Calculated properties

compound, symmetry, case, theory, lowest optical-branch frequency at the BZ center (negative for an imaginary mode) [cm^-1]
Ag9Cu, P4/m, -, DFT-PBEsol, 80.49
BaCo3Cu2, "P6/mmm, hexagonal", -, hybrid DFT (HSE06), 82.49
CH2ClI, Pna21, at 4 GPa, rVV10, 20.53
Ti3MoIr2, "P-3m1, trigonal", -, MACE-MPA-0 (machine-learned potential), 80.41
Hf4AuCu2Ga, R-3m, -, DFT-PBEsol, 57.80
Ta6ON5, "I4/mmm, tetragonal", -, DFT-PBEsol, -74.84
BaMnBi2O8, "C2/m, monoclinic", -, MACE-MPA-0 (machine-learned potential), -67.91
Co2AgSb4, R-3m, -, PET-OMat-S (machine-learned potential), 62.26
PbZn2O3, "Immm, orthorhombic", -, HSEsol, -163.9
WRu8, I4/mmm, -, DFT-PBEsol, 123.1
BaYGe2, Cmcm, -, PET-OMat-S (machine-learned potential), 61.29
Sn2Cd3Hg3Se2Te6, "P1, triclinic", -, MACE-MPA-0 (machine-learned potential), 15.17
K2UO4, "Cmmm, orthorhombic", -, revPBE0, 66.73
FeCu3, "I4/mmm, tetragonal", -, SevenNet-l3i5 (machine-learned potential), 155.2
Cr3Ti4, I4/mmm, -, PET-OMat-S (machine-learned potential), 44.67
HfZrIr2Co2Cd2, "P-4m2, tetragonal", -, MACE-MPA-0 (machine-learned potential), 77.56